Calculated properties

HCO on the (111) surface of iridium precovered with 7.8 chlorine atoms per nm², A = 1.03 nm² by optB88-vdW//rev-vdW-DF2 (remark: the same calculation in rev-vdW-DF2 missed its lab check on clean surfaces; the layer rearranges into a higher form than its reference, and a lower one may exist; the search may have missed a lower arrangement of the layer) → formation energy (against CH4(g), H2O(g) and H2(g)) 1.76 eV, change in adsorption energy from the clean surface (positive if weaker) 0.67 eV